{"compound": "amorphous indium gallium zinc oxide with an atomic ratio of In:Ga:Zn = 2:1:1", "system": "Ga atom (neighbours O at 1.82, 1.88 and 1.88 Å; H at 1.63 Å; nearest metal Zn at 3.15 Å; 1.63 Å from the defect) at an O vacancy holding one H (charge -1; as H on metal; the missing O was bonded to 2 Ga and 1 Zn; nearest metals Ga at 1.7 Å, Ga at 1.9 Å, Zn at 2.4 Å, Ga at 2.6 Å and Ga at 3.7 Å)", "method": "r2SCAN", "remark": "such values missed their lab check; a learned potential made the glass; the structure isn't a minimum in HSE06; metals trap two of the electrons, and in HSE06 such forms are almost never as stable as charge +1", "⁷¹Ga quadrupolar coupling constant C_Q [MHz]": -13.6, "electric-field-gradient (EFG) asymmetry η": 0.82}
{"compound": "amorphous form of Ga2O3", "system": "Ga atom (bonded to 4 O; 2.87 Å from the defect) at interstitial H (charge -1; as H on metal; nearest metals Ga at 1.6 Å, Ga at 2.4 Å, Ga at 2.6 Å, Ga at 2.9 Å and Ga at 2.9 Å)", "method": "HSE06 on r2SCAN geometries", "remark": "such values missed their lab check; a learned potential made the glass; the structure isn't a minimum in HSE06; usually not the lowest form at this charge", "⁷¹Ga quadrupolar coupling constant C_Q [MHz]": 18.1}
{"compound": "amorphous indium gallium zinc oxide with an atomic ratio of In:Ga:Zn = 1:4:1", "system": "Ga atom (bonded to 4 O; 2.67 Å from the defect) at interstitial H (charge -1; as H on metal; nearest metals Ga at 1.6 Å, Zn at 2.5 Å, Ga at 2.7 Å, In at 2.9 Å and In at 3.3 Å)", "method": "LAK on r2SCAN geometries", "remark": "such values missed their lab check; a learned potential made the glass; usually not the lowest form at this charge", "⁷¹Ga quadrupolar coupling constant C_Q [MHz]": 21.3}
{"compound": "amorphous InGaZnO4 with a low mass density of 5.53 g cm⁻³", "system": "Ga atom (bonded to 4 O; 3.88 Å from the defect) at an O vacancy holding two H (charge 0; as two H on metals; the missing O was bonded to 2 In and 2 Zn; nearest metals In at 2.0 Å, Zn at 2.2 Å, In at 2.3 Å, Zn at 2.5 Å and Zn at 3.5 Å)", "method": "LAK on r2SCAN geometries", "remark": "such values missed their lab check; a learned potential made the glass; the sign means little, as η is near 1", "⁷¹Ga quadrupolar coupling constant C_Q [MHz]": -14.4}